Simulation summary

Cr2Ta2O11 [R-3m], O vacancy, site 18h at 0.16 0.84 0.6 | r²SCAN+rVV10 with HSE06 band edges (remark: further charges may be stable) | trap level Et − Ev (2+/+) 1.90 eV | trap depth Ec − Et (2+/+) 1.27 eV
Y3Mg2RhIr2Sn [Amm2] | DFT-r2SCAN | Vzz at the Ir nucleus -23.2 ×10²¹ V/m² | ηQ(Ir) 0.83 | magnitude of e²qQ/h at the Ir site 458 MHz | highest-frequency Ir NQR line 254 MHz
MgCd4Se5 [R3m] | r²SCAN+rVV10 | root mean square atomic displacement (Mg, ∥ c, 298 K) 0.138 Å | rms vibrational amplitude of magnesium in a direction perpendicular to c at 298 K 0.131 Å | root mean square atomic displacement (Cd, ∥ c, 298 K) 0.157 Å | rms vibrational amplitude of cadmium in a direction perpendicular to c at 298 K 0.151 Å | root mean square atomic displacement (Se, ∥ c, 298 K) 0.136 Å | rms vibrational amplitude of selenium in a direction perpendicular to c at 298 K 0.132 Å
Cs3(B12H12)Br [R-3m], at 300 K | DFT-r2SCAN | lattice component of thermal conductivity (κl) 0.55 W m⁻¹ K⁻¹ | isotopically pure lattice thermal conductivity 0.56 W m⁻¹ K⁻¹ | lattice thermal conductivity κL for 100 nm grains 0.48 W m⁻¹ K⁻¹ | thermal diffusivity due to phonons 0.42 mm²/s
Ba3CuAu [C2/m], Au-197 Moessbauer spectrometry | r²SCAN+rVV10 | Au Mössbauer ΔEQ -0.79 mm/s | Vzz at the Au nucleus -6.99 ×10²¹ V/m² | ηQ(Au) 0.67
NiB (110)/Sb2Se3 (100) | r²SCAN+rVV10 | potential step due to the interface dipole 0.42 eV
La3N2 [P-3m1] | r²SCAN+rVV10 | elastic constant C44 4.9 GPa | elastic constant C14 -1.6 GPa
SrCoOsO6 [P312], 189Os Mössbauer spectrum | DFT-r2SCAN | osmium nuclear quadrupole coupling e²Qq -13.46 mm/s | Vzz at the Os nucleus -18.9 ×10²¹ V/m² | ηQ(Os) 0.06
sillenite Bi12TiO20, Cl_O defect, 8c site (0.19, 0.19, 0.19) | r²SCAN with HSE06 band edges | unpaired-electron count n_unp at a net charge of +1 0.00 | unpaired-electron count n_unp at a net charge of 0 1 | unpaired-electron count n_unp at a net charge of -1 0.00
ZrO2 [Pca21], Hf on Zr's site, in the growth that favours it most | r²SCAN with HSE06 band edges (remark: further charges may be stable) | defect formation energy with EF halfway between the VBM and CBM 0.07 eV
CuBr (110)/CuInS2 (110) | r²SCAN+rVV10 | interface dipole barrier -0.49 eV
P212121 ZnO2H2(101) on Ia-3 In2O3(100) | r²SCAN+rVV10 | ideal work of separation (W_sep) 1.14 J/m² | potential step due to the interface dipole -1.37 eV
Ba3Ir [P63/mcm], Ir-193 Moessbauer spectrometry | r²SCAN+rVV10 | iridium isomer shift referenced to metallic iridium 3.05 mm/s | Ir Mössbauer ΔEQ -0.34 mm/s | Vzz at the Ir nucleus -2.18 ×10²¹ V/m² | ηQ(Ir) 0.00
Zn2Ga2O5 [R3m] | r²SCAN + SOC | intrinsic Seebeck coefficient at 900 K -762 μV K⁻¹
Ba4Au [I41/amd] | DFT-r2SCAN | magnitude of e²qQ/h at the Au site 447 MHz | highest-frequency Au NQR line 224 MHz
black dioptase (CuSiO3), neutral V_Si defect, Si-rich conditions | DFT-r2SCAN | unrelaxed defect formation energy 15.17 eV
Cr3FeAl2 [P4mm] | r²SCAN + SOC | MCA constant -0.39 MJ/m³ | magnetic anisotropy ΔE -0.048 meV per magnetic atom
ZnSnAs2 [R3m] | r²SCAN+rVV10 | rms atomic displacement of zinc per Cartesian direction at 0 K 0.049 Å | rms atomic displacement of tin per Cartesian direction at 0 K 0.039 Å | rms atomic displacement of arsenic per Cartesian direction at 0 K 0.043 Å
NaCuOsO5 [C2/c] | r²SCAN+U | Vzz at the Os nucleus 38.2 ×10²¹ V/m² | ηQ(Os) 0.20 | magnitude of e²qQ/h at the Os site 793 MHz | highest-frequency Os NQR line 399 MHz
Ca2MgIr3 [P63/mmc] | DFT-r2SCAN | luminous transmittance T_lum for a 10 nm thin film 26 %
Ag3VO4 [C2/c] | HSE06 + SOC | intrinsic Seebeck coefficient at 900 K -158 μV K⁻¹
GdOsB4 [Pbam], Os-189 Moessbauer spectrometry | DFT-r2SCAN | Os Mössbauer isomer shift with respect to the ¹⁸⁹Ir source 0.10 mm/s | osmium nuclear quadrupole coupling e²Qq 5.31 mm/s | Vzz at the Os nucleus 7.46 ×10²¹ V/m² | ηQ(Os) 0.41
La2RuSi2 [C2/m] | DFT-r2SCAN | shortest Ru–Si distance 2.38 Å | shortest La–Si distance 3.00 Å
KCe2InBr8 [P2/m] | r²SCAN+U shifted to the HSE06 gap | refractive index at 589 nm in a direction 39° from the a axis 1.76 | refractive index at 589 nm for light polarized along b 1.82 | refractive index at 589 nm at 41° to the c axis 1.88
Fe3Si4 [C2/m] | r²SCAN + SOC | MCA constant 0.11 MJ/m³ | magnetic anisotropy ΔE 0.021 meV per magnetic atom
FeIr3 [Pmmm] | r²SCAN + SOC | μ_orb of Fe (spins ∥ a) 0.080 Bohr magnetons
Mg3Ir3Ga2B [P-62m] | DFT-r2SCAN | Vzz at the Ir nucleus 14.3 ×10²¹ V/m² | ηQ(Ir) 0.29
amorphous Se64Sb14Te13S9 | DFT-r2SCAN | dielectric constant κ (static) 13.685
BaCa2BiAs [P4mm] | HSE06 + SOC | intrinsic electrical conductivity divided by the relaxation time at 900 K 0.0011 ×10¹⁸ per Ω m s
Mn4CoRu3 [P4/mmm] | r²SCAN + SOC | orbital magnetic moment of cobalt with spins along c 0.046 Bohr magnetons
Li2B2O4(OH)4 [P21/c], temp. 300 K | r²SCAN+rVV10 | heat-capacity-weighted anharmonic linewidth-to-frequency ratio in percent 3.7
Y2PtAl6 [P-3m1] | DFT-r2SCAN | Vzz at the Pt nucleus -1.11 ×10²¹ V/m² | ηQ(Pt) 0.00